DFT results

Formula; Symmetry; Case; Method; Remark; Result
La2Zr2O7; C2/m; interstitial La; r²SCAN with HSE06 band edges; further charges may be stable; "unpaired-spin count for q = +3 0.00; unpaired-spin count for q = +2 1; unpaired-spin count for q = +1 0.00; unpaired-spin count for q = -2 1"
CsSmSiS4; P212121; missing S atom (VS), Wyckoff position 4a (0.11, 0.25, 0.85); r²SCAN+rVV10 with HSE06 band edges; -; "unpaired-spin count for q = +2 0.00; unpaired-spin count for q = +1 1; unpaired-spin count for q = 0 0.00"
In2Ti2O7; C2/m; In antisite on the Ti site (InTi); r²SCAN with HSE06 band edges; -; "unpaired-spin count for q = +2 1; unpaired-spin count for q = +1 0.00; unpaired-spin count for q = -1 0.00"
ordered Mg0.5Zn0.5Se; P-4m2; missing Se atom (VSe); r²SCAN+rVV10 with HSE06 band edges; -; "unpaired-spin count for q = +2 0.00; unpaired-spin count for q = 0 0.00; unpaired-spin count for q = -1 1"
ordered MgTe0.5Se0.5; Cm; substitutional Al on the Mg site (AlMg), Wyckoff position 2a (0.23, 0, 0.74); r²SCAN+rVV10 with HSE06 band edges; -; "unpaired-spin count for q = +1 0.00; unpaired-spin count for q = 0 1; unpaired-spin count for q = -1 0.00"
ScGeSbO6; P42nm; missing O atom (VO), 4c site (0.21, 0.21, 0.83); r²SCAN with HSE06 band edges; further charges may be stable; "unpaired-spin count for q = +2 0.00; unpaired-spin count for q = +1 1; unpaired-spin count for q = 0 0.00"
Sr2MgTeO6; C2/m; missing Mg atom (VMg); r²SCAN with HSE06 band edges; -; "unpaired-spin count for q = -1 1; unpaired-spin count for q = -2 0.00"
In2Ge2O7; Fd-3m; N on O's site, site 8a at 0.12 0.12 0.12; r²SCAN with HSE06 band edges; further charges may be stable; "unpaired-spin count for q = 0 1; unpaired-spin count for q = -1 0.00"